First-principles data

AlH(CH3)2 adsorbed on Al-terminated RuAl(100) precovered with 1.9 dmbd per nm², 1.61 nm² cell, dmbd: 2,3-dimethylbutadiene
functional: RPBE//rev-vdW-DF2
remark: the same calculation in rev-vdW-DF2 missed its lab check on clean surfaces
binding energy to the surface (negative if bound): -0.70 eV

SiHCl3 adsorbed on Ru/Si-terminated CsCl-type RuSi(110) precovered with 2.1 tmm per nm², 0.97 nm² cell, tmm: trimethylenemethane
functional: rev-vdW-DF2
remark: this method missed its lab check on clean surfaces; it may split as it lands
binding energy to the surface (negative if bound): -0.48 eV

HNMe2 adsorbed on bare monoclinic WO3(001), coverage 0.92 per nm², intact
functional: rev-vdW-DF2//r²SCAN+rVV10
ΔE_ads (negative means binding): -1.41 eV

HBr on a hydroxylated MgO(111) slab, bridging OH density 13.1 nm⁻², coverage 1.09 per nm², intact
functional: ωB97M-V//r²SCAN+rVV10
remark: not checked against measurements; at best metastable, as a reacted form is lower in r2SCAN+rVV10
ΔE_ads (negative means binding): -0.20 eV

Ir(acac)3 adsorbed on Ir(211) precovered with 1.1 acac per nm², 1.82 nm² cell, acac: acetylacetonate
functional: rev-vdW-DF2
remark: this method missed its lab check on clean surfaces
binding energy to the surface (negative if bound): -2.64 eV
shift in adsorption energy vs. the clean surface (positive if weaker): 0.58 eV

CF4 adsorbed on aminated monoclinic HfO2(001), with 3.8 bridging NH2 and 3.8 bridging OH per nm², coverage 0.95 per nm², intact
functional: rev-vdW-DF2//r²SCAN+rVV10
remark: not checked against measurements; the surface is metastable, as it has a lower form
ΔE_ads (negative means binding): -0.19 eV

BH₃/Rh(111) precovered with hfac at a density of 1.3 nm⁻², 1.57 nm² cell, hfac: hexafluoroacetylacetonate
functional: r²SCAN+rVV10//rev-vdW-DF2
remark: the same calculation in rev-vdW-DF2 missed its lab check on clean surfaces; the slab's lower magnetic state isn't used
binding energy to the surface (negative if bound): -3.05 eV

NH2 adsorbed on bare diamond(100), with symmetric dimers (2×1), coverage 0.99 per nm², intact
functional: r²SCAN+rVV10
remark: this method missed its lab check
ΔE_ads (negative means binding): -3.67 eV

acetylacetone (enol) adsorbed on bare Ag(111), coverage 0.87 per nm², intact
functional: rev-vdW-DF2
remark: the same calculation in r2SCAN+rVV10 missed its lab check
ΔE_ads (negative means binding): -0.56 eV

WF₆ on Ge(110) terminated by one H atom per surface Ge atom, coverage 0.74 per nm², intact
functional: HSE06-D3//r²SCAN+rVV10
remark: not checked against measurements; the gap nearly closes, so it's sensitive to the cell and method
ΔE_ads (negative means binding): -0.27 eV

CH₃I/Ni₂Al₃(10-11) (Al-terminated)
functional: r²SCAN+rVV10//rev-vdW-DF2
remark: the same calculation in rev-vdW-DF2 missed its lab check
binding energy to the surface (negative if bound): -0.65 eV
formation energy taking CH₄(g), HI(g) and H₂(g) as reference states: 0.08 eV

Ru(acac)2(CO)2 adsorbed on Ru(10-15) precovered with 5.9 NH per nm², 1.69 nm² cell, acac: acetylacetonate
functional: rev-vdW-DF2
remark: this method missed its lab check on clean surfaces; the search may have missed a lower arrangement of the layer
binding energy to the surface (negative if bound): -2.24 eV